According to r2SCAN, La8Ir4In (C2/m) has a second-order elastic constant C$_{44}$ of 20.0 GPa, a second-order elastic constant C$_{55}$ of 13.4 GPa, a second-order elastic constant C$_{66}$ of 17.6 GPa, a second-order elastic constant C$_{15}$ of 3.6 GPa, a second-order elastic constant C$_{25}$ of -0.5 GPa and a second-order elastic constant C$_{35}$ of -8.1 GPa.